[DFT (LDA)] rutile VO2 in P42/mnm, +1% uniaxial strain along [001]: density of states within about 0.2 eV of the Fermi energy = 0.615 states/eV per atom, spin polarization near the Fermi level = 49.73 %, highest spin magnetic moment among all atomic sites = 0.808 μ_B, E(ε) − E(0) = 0.330 meV per atom, applied uniaxial stress (σ > 0 for tension) = 2.717 GPa
[LDA (VWN)] hexagonal AlCu4Si in P-6m2, No. 187: density of states within about 0.2 eV of the Fermi energy = 0.284 states/eV per atom
[DFT-PBE] tetragonal Ag3Au5 in I4/mmm, No. 139 (remark: doubtful: the k-mesh, or the interpolation on it, may be too coarse): density of states within about 0.2 eV of the Fermi energy = 0.287 states/eV per atom
[LDA (VWN)] orthorhombic CN3Nb2V2 in Imm2, No. 44: density of states within about 0.2 eV of the Fermi energy = 0.508 states/eV per atom
[BLYP] tetragonal HNNi2 in P-4m2, No. 115, under an applied pressure of 8 GPa (remark: doubtful): density of states within about 0.2 eV of the Fermi energy = 0.251 states/eV per atom
[DFT-PBEsol] inverse perovskite CInTi3: density of states within about 0.2 eV of the Fermi energy = 0.674 states/eV per atom
[RPBE] monoclinic C4MoTaZr2 in C2/m, No. 12, under biaxial strain of +3% in the (100) plane: density of states within about 0.2 eV of the Fermi energy = 0.395 states/eV per atom
[WC] Si2GeSn in R3m: density of states within about 0.2 eV of the Fermi energy = 0.061 states/eV per atom